Calculated properties

Task: estimate the DFT-LDA result for AlCo2Ge2 in P-3m1.
Answer: density of states within about 0.4 eV of the Fermi energy 0.425 states/eV per atom

Q: What does r2SCAN+rVV10 give for Hf3O12Pb4Ti in Pm (remark: doubtful: it includes the strain energy of another functional's geometry)?
A: The E_form is -2.77 eV/atom.